According to r2SCAN+rVV10, NiCp2 adsorbed on bare Mo(110) (undissociated, 0.89 molecules/nm²) (remark: partly dissociated, with a bond stretched by over 18%; at best metastable, as a reacted form is lower in r2SCAN+rVV10) has a shortest Ni_ads–Mo_surf bond distance of 2.44 Å, a shortest C_ads–Mo_surf bond distance of 2.19 Å, a shortest H_ads–Mo_surf bond distance of 2.08 Å, a largest change in Ni-C bond length on adsorption of 1.060 Å, a maximum change in C–C bond length upon adsorption of 0.080 Å and a largest change in C-H bond length on adsorption of 0.052 Å.